Computed values

aqueous [Cd(C₂H₇O₇P₂)(H₂O)₄]⁺ ion, octahedral, singlet, ligand bound by 1 alcohol OH and 1 phosphoryl O, protonated at coordinated alcohol O and phosphoryl O ×3; ligand, in any protonation state: 1-hydroxyethane-1,1-diphosphonate by B3LYP-D4/C-PCM with no outer waters → O-H bond length of the most positive H 0.974 Å, zero-point energy 567.6 kJ/mol, coordination number of Cd 6
aqueous [Pd(HSO₄)(H₂O)₃]⁺ ion, square planar, singlet, ligand bound by 1 sulfuryl O, protonated at sulfuryl O; ligand, in any protonation state: sulfate by B3LYP-D4/C-PCM with no outer waters → O-H bond length of the most positive H 0.976 Å, zero-point energy 278.6 kJ/mol, coordination number of Pd 4
aqueous [Hf(C6H5O3)(OH)(H2O)4]²⁺, pentagonal bipyramidal, singlet, ligand bound by 1 carbonyl O and 1 phenolic O; ligand, in any protonation state: maltolate by B3LYP-D4/C-PCM with no outer waters → O-H bond length of the most positive H 0.972 Å, zero-point energy 557.2 kJ/mol, coordination number of Hf 7
[Au(C₃H₄N₂)₂(H₂O)₂]³⁺ dissolved in water, square planar, singlet, ligand bound by 2 ring N, protonated at ring N ×2; ligand, in any protonation state: imidazole by B3LYP-D4/C-PCM with no outer waters → O-H bond length of the most positive H 0.979 Å, zero-point energy 526.8 kJ/mol, coordination number of Au 4
[Ta(C₆H₆NO₆)(OH)₂(H₂O)] (solvent: water), pentagonal bipyramidal, singlet, ligand bound by 1 amine N and 3 carboxyl O; ligand, in any protonation state: nitrilotriacetate by B3LYP-D4/C-PCM with no outer waters → O-H bond length of the most positive H 0.972 Å, zero-point energy 483.7 kJ/mol, coordination number of Ta 7
monoanion [Ce(C₃H₂O₄)₂(H₂O)₄]⁻ in water solution, square antiprismatic, doublet, ligand bound by 4 carboxyl O; ligand, in any protonation state: malonate by B3LYP-D4/C-PCM with no outer waters → O-H bond length of the most positive H 0.971 Å, zero-point energy 526.2 kJ/mol, coordination number of Ce 8
aqueous [Zr(HPO₄)(OH)(H₂O)₄]⁺ ion, pentagonal bipyramidal, singlet, ligand bound by 2 phosphoryl O, protonated at phosphoryl O; ligand, in any protonation state: phosphate by B3LYP-D4/C-PCM with no outer waters → O-H bond length of the most positive H 0.971 Å, zero-point energy 362.7 kJ/mol, coordination number of Zr 7
[Fe(H₃SiO₄)(OH)(H₂O)₄] (solvent: water), octahedral, quintet, ligand bound by 1 O, protonated at O ×3; ligand, in any protonation state: silicate by B3LYP-D4/C-PCM with no outer waters → O-H bond length of the most positive H 0.971 Å, zero-point energy 412.0 kJ/mol, coordination number of Fe 6
[MoO(C₂H₃O₂)(OH)₂(H₂O)₂] (solvent: water), distorted octahedral, doublet, ligand bound by 1 carboxyl O; ligand, in any protonation state: acetate by B3LYP-D4/C-PCM with no outer waters → O-H bond length of the most positive H 0.973 Å, zero-point energy 341.1 kJ/mol, coordination number of Mo 6
aqueous [Zr(HPO4)2(OH)(H2O)2]⁻, pentagonal bipyramidal, singlet, ligand bound by 4 phosphoryl O, protonated at phosphoryl O ×2; ligand, in any protonation state: phosphate by B3LYP-D4/C-PCM with no outer waters → O-H bond length of the most positive H 0.972 Å, zero-point energy 305.8 kJ/mol, coordination number of Zr 7
[Bi(C₂H₃N₃)₂(H₂O)₆]³⁺ dissolved in water, square antiprismatic, singlet, ligand bound by 2 ring N, protonated at ring N ×2; ligand, in any protonation state: 1,2,4-triazole by B3LYP-D4/C-PCM with no outer waters → O-H bond length of the most positive H 0.972 Å, zero-point energy 705.3 kJ/mol, coordination number of Bi 8
aqueous [Ce(C6H6O7)(H2O)5]²⁺, square antiprismatic, singlet, ligand bound by 1 alcohol O and 2 carboxyl O, protonated at carboxyl O ×2; ligand, in any protonation state: citrate by B3LYP-D4/C-PCM with no outer waters → O-H bond length of the most positive H 0.978 Å, zero-point energy 655.0 kJ/mol, coordination number of Ce 8
aqueous [VO(C3H2O4)(H2O)3], distorted octahedral, doublet, ligand bound by 2 carboxyl O; ligand, in any protonation state: malonate by B3LYP-D4/C-PCM with no outer waters → O-H bond length of the most positive H 0.972 Å, zero-point energy 348.2 kJ/mol, coordination number of V 6
monoanion [Cu(H₂PO₄)₂(H₂O)]⁻ in water solution, trigonal planar, singlet, ligand bound by 2 phosphoryl O, protonated at phosphoryl O ×4; ligand, in any protonation state: phosphate by B3LYP-D4/C-PCM with no outer waters → O-H bond length of the most positive H 0.972 Å, zero-point energy 263.1 kJ/mol, coordination number of Cu 3
aqueous species VOF₃(OH)²⁻, distorted trigonal bipyramidal, doublet by B3LYP-D4/C-PCM with no outer waters → O-H bond length of the most positive H 0.969 Å, zero-point energy 56.9 kJ/mol, coordination number of V 5
aqueous [Au(CH2N5)(OH)]⁻, linear, singlet, ligand bound by 1 ring N; ligand, in any protonation state: 5-aminotetrazolate by B3LYP-D4/C-PCM with no outer waters → O-H bond length of the most positive H 0.969 Å, zero-point energy 171.0 kJ/mol, coordination number of Au 2
[Ni(NH₃)₂(H₂O)₄]³⁺ dissolved in water, octahedral, S = 1/2 by B3LYP-D4/C-PCM with no outer waters → O-H bond length of the most positive H 0.976 Å, zero-point energy 482.8 kJ/mol, coordination number of Ni 6
aqueous [Ba(C₂H₇O₇P₂)(H₂O)₆]⁺ ion, dodecahedral, singlet, ligand bound by 2 phosphoryl O, protonated at alcohol O and phosphoryl O ×3; ligand, in any protonation state: 1-hydroxyethane-1,1-diphosphonate by B3LYP-D4/C-PCM with no outer waters → O-H bond length of the most positive H 0.974 Å, zero-point energy 672.3 kJ/mol, coordination number of Ba 8
aqueous [Ba(C2H6O7P2)(H2O)7], tricapped trigonal prismatic, singlet, ligand bound by 2 phosphoryl O, protonated at alcohol O and phosphoryl O ×2; ligand, in any protonation state: 1-hydroxyethane-1,1-diphosphonate by B3LYP-D4/C-PCM with no outer waters → O-H bond length of the most positive H 0.973 Å, zero-point energy 712.4 kJ/mol, coordination number of Ba 9
monoanion [Ca(C₂H₅O₇P₂)(H₂O)₆]⁻ in water solution, distorted capped trigonal prismatic, singlet, ligand bound by 1 phosphoryl O, protonated at alcohol O and phosphoryl O; ligand, in any protonation state: 1-hydroxyethane-1,1-diphosphonate by B3LYP-D4/C-PCM with no outer waters → O-H bond length of the most positive H 0.970 Å, zero-point energy 629.2 kJ/mol, coordination number of Ca 7
monoanion [WO₂(C₆H₅O)(OH)₂]⁻ in water solution, trigonal bipyramidal, singlet, ligand bound by 1 phenolic O; ligand, in any protonation state: phenolate by B3LYP-D4/C-PCM with no outer waters → O-H bond length of the most positive H 0.970 Å, zero-point energy 331.4 kJ/mol, coordination number of W 5
monoanion [TeOCl(OH)₂(H₂O)]⁻ in water solution, distorted square pyramidal, S = 0 by B3LYP-D4/C-PCM with no outer waters → O-H bond length of the most positive H 0.971 Å, zero-point energy 137.1 kJ/mol, coordination number of Te 5
aqueous [Ce(C2H3O2)3(H2O)4], distorted tricapped trigonal prismatic, doublet, ligand bound by 5 carboxyl O; ligand, in any protonation state: acetate by B3LYP-D4/C-PCM with no outer waters → O-H bond length of the most positive H 0.970 Å, zero-point energy 643.5 kJ/mol, coordination number of Ce 9